Calculated properties

crystal	space group	functional	ΔH_f [eV/atom]
YTa3N6	P21/c	r²SCAN	-1.43
Au2Hf2O5	P21/c	r²SCAN	-2.44